Calculated properties

alpha-tin(II) oxide in #129, +1.6% isotropic strain within the (001) plane
functional: PBE+D3(BJ)
lattice constant a: 3.899 Å
lattice constant c: 4.693 Å
density: 6.271 g/cm³
mean distance to the nearest neighbour: 2.259 Å
shortest distance from O to its first shell of neighbours: 2.259 Å
longest distance from O to its first shell of neighbours: 2.259 Å
observed: unstrained SnO (tetragonal, P4/nmm): density = 6.446 g/cm³; unstrained SnO (tetragonal, PbO type, P4/nmm): a = 3.799, c = 4.841 Å (X-ray powder diffraction)